According to r2SCAN, Al3 Cu2 Hf2 Ni1 Y1 (space group Amm2) has a 3d-projected electron count per Cu site in the occupied bands of 9.6, an occupied Cu 3d band center relative to the Fermi level of -3.53 eV, a 3p-projected electron count per Al site in the occupied bands of 2.5 and an occupied Al 3p band center relative to the Fermi level of -2.91 eV.

At the r²SCAN+rVV10 level, In2 Te6 Zr3 (space group C2/m) shows a 5s-projected electron count per In site in the occupied bands of 1.8, an occupied In 5s band center relative to the Fermi level of -4.43 eV, a 5p-projected electron count per In site in the occupied bands of 1.2, a 4d-projected electron count per Zr site in the occupied bands of 3.0, an occupied Zr 4d band center relative to the Fermi level of -2.90 eV and a 5s-projected electron count per Te site in the occupied bands of 1.7.

According to r2SCAN, Al6 Ca1 Mg2 O12 (space group P-6) has a 3p-projected electron count per Al site in the occupied bands of 0.7, an Al 3p-band center vs. VBM (occupied states) of -3.69 eV, a 2p-projected electron count per O site in the occupied bands of 5.2 and an O 2p-band center vs. VBM (occupied states) of -2.43 eV.

According to r²SCAN+rVV10, Cl1 H2 O2 Sc1 (space group P21/m) has a 3d-projected electron count per Sc site in the occupied bands of 1.1, a Sc 3d-band center vs. VBM (occupied states) of -3.01 eV, a 2p-projected electron count per O site in the occupied bands of 5.0, an O 2p-band center vs. VBM (occupied states) of -3.40 eV, a 1s-projected electron count per H site in the occupied bands of 0.3 and a H 1s-band center vs. VBM (occupied states) of -5.99 eV.

According to r2SCAN, Ba2 In1 Mg1 (space group Fm-3m) has a 5p-projected electron count per Ba site in the occupied bands of 6.0, an occupied Ba 5p band center relative to the Fermi level of -14.06 eV, a 5s-projected electron count per In site in the occupied bands of 1.7, an occupied In 5s band center relative to the Fermi level of -4.90 eV, a 5p-projected electron count per In site in the occupied bands of 3.3 and an occupied In 5p band center relative to the Fermi level of -0.80 eV.

According to r2SCAN, NbNiCuAl (space group F-43m) has a 3p-projected electron count per Al site in the occupied bands of 2.6 and an occupied Al 3p band center relative to the Fermi level of -3.88 eV.

At the r²SCAN+rVV10 level, As5 I1 Sr8 (space group I-4) shows a 4s-projected electron count per As site in the occupied bands of 1.8, an As 4s-band center vs. VBM (occupied states) of -9.13 eV, a 4p-projected electron count per As site in the occupied bands of 5.0, an As 4p-band center vs. VBM (occupied states) of -1.07 eV, a 5p-projected electron count per I site in the occupied bands of 5.7 and an I 5p-band center vs. VBM (occupied states) of -4.74 eV.

At the r²SCAN+rVV10 level, C14H13IN2PdS (space group P-1) shows a 2p-projected electron count per N site in the occupied bands of 3.1, a N 2p-band center vs. VBM (occupied states) of -5.23 eV, a 1s-projected electron count per H site in the occupied bands of 0.7, a H 1s-band center vs. VBM (occupied states) of -5.64 eV, a 4d-projected electron count per Pd site in the occupied bands of 8.9 and a Pd 4d-band center vs. VBM (occupied states) of -2.00 eV.

According to r²SCAN+U, O12 Pa1 Pu6 (space group R-3) has a 5f-projected electron count per Pu site in the occupied bands of 5.1, an occupied Pu 5f band center relative to the Fermi level of -1.17 eV, a 2p-projected electron count per O site in the occupied bands of 4.7 and an occupied O 2p band center relative to the Fermi level of -4.36 eV.

According to r2SCAN, ErMgSn (space group I4/mmm) has a 5d-projected electron count per Er site in the occupied bands of 2.2, an occupied Er 5d band center relative to the Fermi level of -1.85 eV, a 5s-projected electron count per Sn site in the occupied bands of 1.4, an occupied Sn 5s band center relative to the Fermi level of -7.56 eV, a 5p-projected electron count per Sn site in the occupied bands of 3.6 and an occupied Sn 5p band center relative to the Fermi level of -2.21 eV.

According to r²SCAN+U, F7 Mn1 Rb1 Zr1 (space group Cmcm) has a 4p-projected electron count per Rb site in the occupied bands of 6.0, a Rb 4p-band center vs. VBM (occupied states) of -8.65 eV, a 3d-projected electron count per Mn site in the occupied bands of 5.1, a Mn 3d-band center vs. VBM (occupied states) of -1.23 eV, a 4d-projected electron count per Zr site in the occupied bands of 1.5 and a Zr 4d-band center vs. VBM (occupied states) of -4.91 eV.

According to r²SCAN+rVV10, Ba2 Bi1 Pd2 (space group Immm) has a 6p-projected electron count per Bi site in the occupied bands of 4.2 and an occupied Bi 6p band center relative to the Fermi level of -2.29 eV.

According to r2SCAN, Co1 Pt4 (space group I4/mmm) has a 3d-projected electron count per Co site in the occupied bands of 7.6, an occupied Co 3d band center relative to the Fermi level of -2.85 eV, a 5d-projected electron count per Pt site in the occupied bands of 9.0 and an occupied Pt 5d band center relative to the Fermi level of -3.43 eV.

At the r2SCAN level, La2Au4Zn5 (space group Fmmm) shows a 5d-projected electron count per La site in the occupied bands of 2.5, an occupied La 5d band center relative to the Fermi level of -2.58 eV, a 4f-projected electron count per La site in the occupied bands of 0.2, an occupied La 4f band center relative to the Fermi level of -2.12 eV, a 5d-projected electron count per Au site in the occupied bands of 9.7 and an occupied Au 5d band center relative to the Fermi level of -5.06 eV.

According to r2SCAN, Bi4V2O11 (space group P21/c) has a 6s-projected electron count per Bi site in the occupied bands of 1.8, a Bi 6s-band center vs. VBM (occupied states) of -7.84 eV, a 6p-projected electron count per Bi site in the occupied bands of 1.3, a Bi 6p-band center vs. VBM (occupied states) of -3.34 eV, a 3d-projected electron count per V site in the occupied bands of 2.9 and a V 3d-band center vs. VBM (occupied states) of -3.52 eV.

At the r2SCAN level, Au14SnGe (space group Amm2) shows a 5d-projected electron count per Au site in the occupied bands of 9.7, an occupied Au 5d band center relative to the Fermi level of -4.34 eV, a 5s-projected electron count per Sn site in the occupied bands of 1.6, an occupied Sn 5s band center relative to the Fermi level of -7.47 eV, a 5p-projected electron count per Sn site in the occupied bands of 2.8 and an occupied Sn 5p band center relative to the Fermi level of -4.57 eV.

According to r2SCAN, Ru2 Sc1 Ta2 (space group Cmcm) has a 3d-projected electron count per Sc site in the occupied bands of 1.8, an occupied Sc 3d band center relative to the Fermi level of -2.44 eV, a 5d-projected electron count per Ta site in the occupied bands of 3.9, an occupied Ta 5d band center relative to the Fermi level of -2.79 eV, a 4d-projected electron count per Ru site in the occupied bands of 7.4 and an occupied Ru 4d band center relative to the Fermi level of -3.10 eV.

According to r2SCAN, Ca1 Ge2 Mn2 (space group I4/mmm) has a 3d-projected electron count per Mn site in the occupied bands of 5.6, an occupied Mn 3d band center relative to the Fermi level of -3.23 eV, a 4s-projected electron count per Ge site in the occupied bands of 1.5, an occupied Ge 4s band center relative to the Fermi level of -9.15 eV, a 4p-projected electron count per Ge site in the occupied bands of 3.7 and an occupied Ge 4p band center relative to the Fermi level of -3.02 eV.

According to r2SCAN, Cu1 Hf6 P2 (space group P-62m) has a 5d-projected electron count per Hf site in the occupied bands of 3.1, an occupied Hf 5d band center relative to the Fermi level of -2.00 eV, a 3d-projected electron count per Cu site in the occupied bands of 9.5, an occupied Cu 3d band center relative to the Fermi level of -4.09 eV, a 3p-projected electron count per P site in the occupied bands of 3.7 and an occupied P 3p band center relative to the Fermi level of -4.17 eV.

According to r2SCAN, Ge4 Ir3 La2 Zn1 (space group P-4m2) has a 5d-projected electron count per La site in the occupied bands of 2.2, an occupied La 5d band center relative to the Fermi level of -2.73 eV, a 4f-projected electron count per La site in the occupied bands of 0.2, an occupied La 4f band center relative to the Fermi level of -1.86 eV, a 5d-projected electron count per Ir site in the occupied bands of 8.1 and an occupied Ir 5d band center relative to the Fermi level of -2.74 eV.

At the r2SCAN level, CaCu (space group Cmcm) shows a 3d-projected electron count per Cu site in the occupied bands of 9.9 and an occupied Cu 3d band center relative to the Fermi level of -3.06 eV.

According to r2SCAN, Fe1 In3 Pd12 (space group P4/mmm) has a 3d-projected electron count per Fe site in the occupied bands of 6.3, an occupied Fe 3d band center relative to the Fermi level of -3.99 eV, a 4d-projected electron count per Pd site in the occupied bands of 9.3, an occupied Pd 4d band center relative to the Fermi level of -2.59 eV, a 5s-projected electron count per In site in the occupied bands of 1.1 and an occupied In 5s band center relative to the Fermi level of -5.96 eV.

At the r2SCAN level, Ca2Rh2CuSi3 (space group Amm2) shows a 4d-projected electron count per Rh site in the occupied bands of 8.5, an occupied Rh 4d band center relative to the Fermi level of -3.36 eV, a 3d-projected electron count per Cu site in the occupied bands of 9.8, an occupied Cu 3d band center relative to the Fermi level of -3.54 eV, a 3p-projected electron count per Si site in the occupied bands of 3.3 and an occupied Si 3p band center relative to the Fermi level of -3.27 eV.

According to r2SCAN, Bi2 La1 Pd9 (space group P4/mmm) has a 5d-projected electron count per La site in the occupied bands of 2.2, an occupied La 5d band center relative to the Fermi level of -3.13 eV, a 4f-projected electron count per La site in the occupied bands of 0.3, an occupied La 4f band center relative to the Fermi level of -2.54 eV, a 4d-projected electron count per Pd site in the occupied bands of 9.3 and an occupied Pd 4d band center relative to the Fermi level of -2.83 eV.

At the r²SCAN+rVV10 level, Cl4 Hg1 Pb1 Tl2 (space group C2/m) shows a 6s-projected electron count per Tl site in the occupied bands of 1.9, a Tl 6s-band center vs. VBM (occupied states) of -4.02 eV, a 6p-projected electron count per Tl site in the occupied bands of 0.9, a 6s-projected electron count per Pb site in the occupied bands of 2.0, a Pb 6s-band center vs. VBM (occupied states) of -6.85 eV and a 6p-projected electron count per Pb site in the occupied bands of 1.2.

According to r2SCAN, As1 Br1 F6 Rb2 (space group C2/m) has a 4p-projected electron count per Br site in the occupied bands of 5.8, a Br 4p-band center vs. VBM (occupied states) of -0.18 eV, a 2p-projected electron count per F site in the occupied bands of 5.6 and a F 2p-band center vs. VBM (occupied states) of -5.00 eV.

According to r2SCAN, Ni3 Ta1 Zn2 (space group P4/mmm) has a 5d-projected electron count per Ta site in the occupied bands of 4.2, an occupied Ta 5d band center relative to the Fermi level of -2.72 eV, a 3d-projected electron count per Ni site in the occupied bands of 9.0, an occupied Ni 3d band center relative to the Fermi level of -2.09 eV, a 3d-projected electron count per Zn site in the occupied bands of 10 and an occupied Zn 3d band center relative to the Fermi level of -7.50 eV.

According to r2SCAN, C2 Pr2 W1 (space group P42/mnm) has a 5d-projected electron count per Pr site in the occupied bands of 2.2, an occupied Pr 5d band center relative to the Fermi level of -2.43 eV, a 5d-projected electron count per W site in the occupied bands of 4.6, an occupied W 5d band center relative to the Fermi level of -3.28 eV, a 2p-projected electron count per C site in the occupied bands of 3.1 and an occupied C 2p band center relative to the Fermi level of -3.40 eV.

According to r²SCAN+rVV10, C7H5NO3S (space group P21/c) has a 2p-projected electron count per C site in the occupied bands of 2.8, a C 2p-band center vs. VBM (occupied states) of -4.23 eV, a 1s-projected electron count per H site in the occupied bands of 0.7, a H 1s-band center vs. VBM (occupied states) of -5.42 eV, a 2p-projected electron count per O site in the occupied bands of 4.7 and an O 2p-band center vs. VBM (occupied states) of -2.98 eV.

According to r2SCAN, Cu2 Sc3 Zr1 (space group P4/mmm) has a 3d-projected electron count per Sc site in the occupied bands of 1.9, an occupied Sc 3d band center relative to the Fermi level of -1.56 eV, a 4d-projected electron count per Zr site in the occupied bands of 3.3, an occupied Zr 4d band center relative to the Fermi level of -1.00 eV, a 3d-projected electron count per Cu site in the occupied bands of 9.7 and an occupied Cu 3d band center relative to the Fermi level of -3.36 eV.

According to r²SCAN+rVV10, Rb8Sb2Se (space group Immm) has a 4p-projected electron count per Rb site in the occupied bands of 6.0, a Rb 4p-band center vs. VBM (occupied states) of -12.38 eV, a 5s-projected electron count per Sb site in the occupied bands of 1.8, a Sb 5s-band center vs. VBM (occupied states) of -7.22 eV, a 5p-projected electron count per Sb site in the occupied bands of 4.8 and a Sb 5p-band center vs. VBM (occupied states) of -0.37 eV.

At the r²SCAN+rVV10 level, Bi3 La4 Ni4 Sb5 (space group P-4m2) shows a 5d-projected electron count per La site in the occupied bands of 2.3, a 4f-projected electron count per La site in the occupied bands of 0.2, an occupied La 4f band center relative to the Fermi level of -1.64 eV, a 3d-projected electron count per Ni site in the occupied bands of 9.0, an occupied Ni 3d band center relative to the Fermi level of -1.66 eV and a 6s-projected electron count per Bi site in the occupied bands of 1.7.